Simulation summary

compound  symmetry  case  theory  result
monoclinic Al8MoW2  C2/m  -  DFT (r2SCAN)  unit-cell edge length a 9.129 Å; cell parameter along the b axis 3.653 Å; c lattice constant 10.02 Å
rhombohedral Pt5W  R32  -  DFT (PBEsol)  unit-cell edge length a 4.793 Å; c lattice constant 13.59 Å; ρ 21.35 g/cm³; average nearest-neighbor distance 2.760 Å; minimum interatomic distance 2.753 Å
monoclinic Au2Pd8Te  C2/m  -  hybrid DFT (HSE06)  DOS within ~0.4 eV of E_F 0.471 states/eV per atom
In3Al2PN3As  Pm  -  DFT (r2SCAN)  E_f -0.3 eV per atom
monoclinic Sn2VS4Se2  C2/m  -  BEEF-vdW  magnetic moment 0.1 μB/atom
(10-10)-oriented hexagonal Bi2ZnSc6 surface  P-62m  13.5-Å-thick slab  DFT (PBEsol)  work function φ 3.4 eV
orthorhombic Cd3S2Se  Fdd2  -  hybrid DFT (HSE06)  calculated band gap 1.8 eV
InNbO4  Pnc2  -  DFT (r2SCAN)  unit-cell edge length a 5.200 Å; cell parameter along the b axis 4.831 Å; c lattice constant 5.808 Å